DFT results

We ran HSE06 on CsRbCdPb (Ama2) and found that its crystallographic density D<sub>x</sub> is 4.783 g/cm³, its mean distance to the closest neighbouring atom is 3.437 angstrom, its lattice parameter a is 7.022 angstrom, its lattice constant b is 8.929 angstrom, its unit cell dimension c is 11.92 angstrom and its mean Cs–neighbor distance (15 nearest neighbors) is 4.330 angstrom. When a Bi atom occupying a Ti lattice site (Bi<sub>Ti</sub>) in HfTiSe<sub>3</sub>Te (P2<sub>1</sub>/m) (1 in 4) is calculated with PET-OMat-S (machine-learned potential) (remark: doubtful: it includes the strain energy of another functional's geometry), the substitution energy is 2.75 eV.